formula	symmetry	functional	result
Tl2NdTbS4	P2/m	r2SCAN+rVV10 shifted to the HSE06 gap	refractive index at long wavelengths 2.58; electronic permittivity 6.68; refractive index at 589 nm 2.77; birefringence at long wavelengths 0.050; birefringence at 589 nm 0.065; onset of direct absorption at 1 per μm 3.04 eV
rhombohedral LaGdN2	R-3m	r2SCAN shifted to the HSE06 gap	refractive index at long wavelengths 3.25; electronic permittivity 10.5; refractive index at 589 nm 2.64; birefringence at long wavelengths 0.033; birefringence at 589 nm 0.178; onset of direct absorption at 1 per μm 0.93 eV
rhombohedral SrSn4(PO4)6	R-3	r2SCAN shifted to the HSE06 gap	refractive index at long wavelengths 1.63; electronic permittivity 2.65; refractive index at 589 nm 1.64; birefringence at long wavelengths 0.012; birefringence at 589 nm 0.012; Abbe number 67
triclinic C16H11NOS2	P-1	r2SCAN+rVV10 shifted to the HSE06 gap	refractive index at long wavelengths 1.92; electronic permittivity 3.69; refractive index at 589 nm 2.00; birefringence at long wavelengths 0.423; birefringence at 589 nm 0.494; Abbe number 14
monoclinic Sr2MnBr6	P2_1/c	r2SCAN+U+rVV10 shifted to the HSE06 gap	refractive index at long wavelengths 1.88; electronic permittivity 3.53; refractive index at 589 nm 1.92; birefringence at long wavelengths 0.016; birefringence at 589 nm 0.017; Abbe number 34
monoclinic Na5Zr2F13	C2/m	r2SCAN shifted to the HSE06 gap	refractive index at long wavelengths 1.43; electronic permittivity 2.05; refractive index at 589 nm 1.44; birefringence at long wavelengths 0.010; birefringence at 589 nm 0.011; Abbe number 85
K2CuVS4	Fddd	r2SCAN+rVV10 shifted to the HSE06 gap	refractive index at long wavelengths 2.32; electronic permittivity 5.38; refractive index at 589 nm 2.58; birefringence at long wavelengths 0.280; birefringence at 589 nm 0.401; onset of direct absorption at 1 per μm 2.54 eV
trigonal SrGeWO6	P312	r2SCAN shifted to the HSE06 gap	refractive index at long wavelengths 1.98; electronic permittivity 3.91; refractive index at 589 nm 2.03; birefringence at long wavelengths 0.102; birefringence at 589 nm 0.113; Abbe number 27